Simulation summary

Crystal & Space group & Case & Functional & Remark & ΔE relative to the Pm ordered structure (50% unlike pairs) [meV per atom] \\
\hline
MgZnGe2O4 & Pm & Pm order with 58% unlike pairs & r2SCAN meta-GGA & - & -67.86 \\
BAlSbAs & Cm, monoclinic & - & r2SCAN meta-GGA & doubtful: it includes the strain energy of another functional's geometry & -39.02 \\